DFT results

1. V_Ga–2H near the a-Al2O3/a-InGaZnO4 interface, 2.2 Å into the amorphous InGaZnO4 from interface 1: DFT-r2SCAN (remark: one site in one model; a metastable level in HSE06; the glass itself may hold the carrier; includes a wider rearrangement of the stack; the same calculation in HSE06 missed its lab check) (+3/+2) charge transition level above the VBM of amorphous InGaZnO4 0.24 eV, (+1/0) charge transition level above the VBM of amorphous InGaZnO4 0.86 eV
2. N_O near the a-SiO2/a-InGaZnO4 interface (model 2), 1.5 Å into the amorphous InGaZnO4 from interface 1: DFT-HSE06 (remark: one site in one model; a metastable level; the glass itself may hold the carrier; the defect moves or rebonds away from this site; includes a wider rearrangement of the stack; an unsure charge correction; this method missed its lab check) (+5/+4) charge transition level above the VBM of amorphous InGaZnO4 2.09 eV
3. O_i near the a-HfO2/a-InGaZnO4 interface, 0.0 Å into the amorphous HfO2 from interface 1, bonded to 2 O at charge +2, bonded to 1 Ga + 1 Hf + 1 Zn at charge -2: TASK (remark: one site in one model; the glass itself may hold the carrier; includes a wider rearrangement of the stack; the defect moves or rebonds away from this site; not converged with the cell's size; its depth differs with its charge; the same calculation in HSE06 missed its lab check) (0/-2) charge transition level above the VBM of amorphous InGaZnO4 0.91 eV